Computed values

monoclinic Cu2CoSiO5 in C2/c, monoclinic, temperature: 300
functional: r2SCAN+U
share of the heat-carrying phonons' scattering that is by four-phonon collisions at 300 K by the Boltzmann equation in r2SCAN+U: 9.7 %
free path beyond which half of the heat is carried at 300 K by the Boltzmann equation in r2SCAN+U: 6.0 nm

tetragonal Fe2WO6 in P42/mnm, tetragonal, temperature: 300
functional: r2SCAN+U
share of the heat-carrying phonons' scattering that is by four-phonon collisions at 300 K by the Boltzmann equation in r2SCAN+U: 12.1 %
free path beyond which half of the heat is carried at 300 K by the Boltzmann equation in r2SCAN+U: 27.4 nm

rhombohedral Bi2FeGaO6 in R3, rhombohedral, temperature: 300
functional: r2SCAN+U
share of the heat-carrying phonons' scattering that is by four-phonon collisions at 300 K by the Boltzmann equation in r2SCAN+U: 13.4 %
free path beyond which half of the heat is carried at 300 K by the Boltzmann equation in r2SCAN+U: 41.5 nm

monoclinic AlWO4 in C2/m, monoclinic
functional: r2SCAN+U
share of the heat-carrying phonons' scattering that is by four-phonon collisions at 300 K by the Boltzmann equation in r2SCAN+U: 2.0 %
rise in the lattice thermal conductivity in r2SCAN+U at 300 K with one isotope of each element: 0.96 %

spinel MnFe2O4 in Fd-3m, temperature: 300
functional: r2SCAN+U
share of the heat-carrying phonons' scattering that is by four-phonon collisions at 300 K by the Boltzmann equation in r2SCAN+U: 4.6 %
free path beyond which half of the heat is carried at 300 K by the Boltzmann equation in r2SCAN+U: 118.5 nm

alpha-quartz BeF2 in P3121
functional: r2SCAN+U
share of the heat-carrying phonons' scattering that is by four-phonon collisions at 300 K by the Boltzmann equation in r2SCAN+U: 30.0 %

LaMoO3 in Pnma, temperature: 300
functional: r2SCAN+U
share of the heat-carrying phonons' scattering that is by four-phonon collisions at 300 K by the Boltzmann equation in r2SCAN+U: 7.9 %
free path beyond which half of the heat is carried at 300 K by the Boltzmann equation in r2SCAN+U: 46.2 nm

monoclinic Cu2VO3(AsO4) in Cc, monoclinic, temperature: 300
functional: r2SCAN+U
share of the heat-carrying phonons' scattering that is by four-phonon collisions at 300 K by the Boltzmann equation in r2SCAN+U: 39.9 %
free path beyond which half of the heat is carried at 300 K by the Boltzmann equation in r2SCAN+U: 1.2 nm

monoclinic MnVO4 in C2/c, monoclinic, temperature: 300
functional: r2SCAN+U
share of the heat-carrying phonons' scattering that is by four-phonon collisions at 300 K by the Boltzmann equation in r2SCAN+U: 6.5 %
free path beyond which half of the heat is carried at 300 K by the Boltzmann equation in r2SCAN+U: 31.6 nm

monoclinic Mg5ZnO6 in C2/m, monoclinic
functional: r2SCAN+U
share of the heat-carrying phonons' scattering that is by four-phonon collisions at 300 K by the Boltzmann equation in r2SCAN+U: 8.0 %

MgCo2O4 in Fd-3m
functional: r2SCAN+U
share of the heat-carrying phonons' scattering that is by four-phonon collisions at 300 K by the Boltzmann equation in r2SCAN+U: 1.9 %
rise in the lattice thermal conductivity in r2SCAN+U at 300 K with one isotope of each element: 1.28 %

rhombohedral MgNiGe2O6 in R3, rhombohedral, temperature: 300, grain: 50
functional: r2SCAN+U
share of the heat-carrying phonons' scattering that is by four-phonon collisions at 300 K by the Boltzmann equation in r2SCAN+U: 2.7 %
free path beyond which half of the heat is carried at 300 K by the Boltzmann equation in r2SCAN+U: 77.1 nm
share of the lattice thermal conductivity in r2SCAN+U at 300 K that is left in grains of 50 nm: 41.9 %